Computed values

TiVMo2N2 [Amm2] / PBEsol / lowest zone-center optical phonon frequency (negative if imaginary) -73.25 cm⁻¹
MnRuFeAl [F-43m] / MACE-MPA-0 (machine-learned potential) (remark: not the ground state) / modulus of rigidity (Hill average) 85.04 GPa / VRH-averaged elastic modulus E 220.7 GPa / elastic stiffness constant C11 242.7 GPa / elastic stiffness constant C12 150.8 GPa / elastic stiffness constant C44 128.3 GPa / Poisson's ratio νH in the Hill approximation 0.297
AgInGeS4 [I-4] / HSE06 / calculated direct band gap 2.896 eV
CsAlAsH [P3m1], under biaxial strain of +2.4% in the (0001) plane / PBEsol / calculated energy band gap 1.48 eV
Ir7In [Fm-3m] / PBEsol (remark: without LO-TO splitting) / highest-frequency Γ mode without LO–TO splitting 234 cm⁻¹
NiVO4 [P2/c], at 6 GPa / r2SCAN / density of electronic states g(E) within roughly 0.4 eV on either side of the Fermi level 0.282 states/eV per atom / spin polarization near EF 84.70 % / largest single-site spin moment (m_max) 0.880 Bohr magnetons
LuMn2Al5 [I4/mmm] / r2SCAN / mass density 5.450 g cm⁻³ / mean nearest-neighbour (NN) spacing 2.650 angstrom / a 4.029 angstrom / c-axis lattice parameter 15.76 angstrom / average nearest-neighbor distance at the 12-coordinate Lu site 2.937 angstrom
CdHg2ZnTe4 [I-4], -1.6% biaxial strain in the (001) plane / PBEsol / volume 32.3 Å3/atom
antifluorite Mg2Ge [Fm-3m], under biaxial strain of +2% in the (111) plane / SCAN / calculated direct band gap 1.222 eV [experiment: unstrained Mg2Ge (fluorite, Fm-3m): smallest direct gap 1.6 eV (Γ15 to Γ1 transition, from optical spectra)]
CaAuCd3 [I4mm] / PET-OMat-S (machine-learned potential) / bulk modulus 46 GPa
Hf5Zr3Pt2Cu2 [Cm] / PET-MAD-S 1.6 (machine-learned potential) / volume 19.2 Å3/atom
Lu3SiN [Cmcm] / MACE-MPA-0 (machine-learned potential) / volume 18.9 Å3/atom